| Crystal | Symmetry | Method | Formation energy per atom [eV per atom] |
|---|---|---|---|
| Cs2KLaAs2 | Ibam | DFT (r2SCAN) | -0.90 |